First-principles data

Q: What does r²SCAN give for rhodium diffusing by the vacancy mechanism in ruthenium aluminide [No. 221] (replacing ruthenium, with a ruthenium-site vacancy as its partner)?
A: The Bader charge on Rh in the most stable configuration is -2.12 e, the magnetic moment of the rhodium atom in the minimum-energy configuration is 0 μB, the ΔV_rel (ground state) is -1.9 Å^3, the shortest Rh-Al distance in the lowest-energy state is 2.59 angstrom and the shortest Rh-Ru distance in the lowest-energy state is 2.96 angstrom.